Computed values

Zn16OS15(110) surface (space group I-43m)
functional: DFT (r2SCAN)
surface energy σ: 0.54 J/m2

Sc2Au (space group Pnma), (112) surface
functional: DFT (LDA)
surface energy σ: 1.59 J/m2

Mg26CuO27(001) surface (space group I4/mmm)
functional: DFT (r2SCAN)
surface energy σ: 1.07 J/m2

CsCl-type AuSc(211) surface
functional: DFT (r2SCAN)
surface energy σ: 1.31 J/m2

Ba2AuO2I (space group R-3m), (0001) surface
functional: r2SCAN+rVV10
surface energy σ: 0.52 J/m2

antiperovskite InLa3O(110) surface (space group Pm-3m)
functional: r2SCAN+rVV10
surface energy σ: 1.29 J/m2

TlLa3O(221) surface (space group Pm-3m)
functional: r2SCAN+rVV10
surface energy σ: 1.20 J/m2

Co2SrGe2(001) surface (space group I4/mmm), a different cut
functional: r2SCAN+rVV10
surface energy σ: 1.31 J/m2

AlIr2Y2(112) surface (space group Immm)
functional: DFT (r2SCAN)
surface energy σ: 1.40 J/m2

LiSc2Ru (space group Fm-3m), (110) surface
functional: DFT (r2SCAN)
surface energy σ: 1.48 J/m2

NiMg26O27(100) surface (space group Fm-3m)
functional: DFT (r2SCAN)
surface energy σ: 1.08 J/m2

Au3Sc2(105) surface (space group I4/mmm)
functional: DFT (r2SCAN)
surface energy σ: 1.38 J/m2

Mg2ThSi2(111) surface (space group P4/mmm)
functional: DFT (r2SCAN)
surface energy σ: 1.08 J/m2

CuBa2O2I(10-11) surface (space group R-3m)
functional: r2SCAN+rVV10
surface energy σ: 0.59 J/m2

GaSc3O(211) surface (space group Pm-3m)
functional: r2SCAN+rVV10
surface energy σ: 1.67 J/m2

Ni2LiSi(110) surface (space group Fm-3m), spin polarization neglected
functional: DFT (r2SCAN)
surface energy σ: 1.41 J/m2

AgBa2O2Cl(10-17) surface (space group R-3m)
functional: DFT (r2SCAN)
surface energy σ: 0.47 J/m2

HfSi31 (space group I-43m), (321) surface
functional: DFT (r2SCAN)
remark: may be polar
surface energy σ: 1.49 J/m2

Co2CaSi2(105) surface (space group I4/mmm), spin polarization neglected
functional: r2SCAN+rVV10
surface energy σ: 1.86 J/m2

GaIr2Lu2(001) surface (space group Immm)
functional: DFT (r2SCAN)
surface energy σ: 1.37 J/m2

CeMg2Si2 (space group P4/mmm), (211) surface
functional: DFT (r2SCAN)
surface energy σ: 1.20 J/m2

Ga2Mg2Ce(101) surface (space group P4/mmm)
functional: DFT (r2SCAN)
surface energy σ: 1.17 J/m2

NbSi31(310) surface (space group I-43m)
functional: DFT (r2SCAN)
surface energy σ: 1.42 J/m2

D022-ScAl3 (space group I4/mmm), (114) surface
functional: r2SCAN+rVV10
surface energy σ: 1.35 J/m2

Mo2OsB2 (space group Pnnm), (100) surface
functional: r2SCAN+rVV10
surface energy σ: 3.63 J/m2

SnTi3B(100) surface (space group Pm-3m)
functional: r2SCAN+rVV10
surface energy σ: 2.06 J/m2

L21 AlZrCu2(211) surface
functional: r2SCAN+rVV10
surface energy σ: 2.11 J/m2

LiRhIn2 (space group Fm-3m), (111) surface, another cut
functional: r2SCAN+rVV10
surface energy σ: 1.14 J/m2

AlAuSc(11-22) surface (space group P-62c), a different cut
functional: DFT (r2SCAN)
surface energy σ: 1.49 J/m2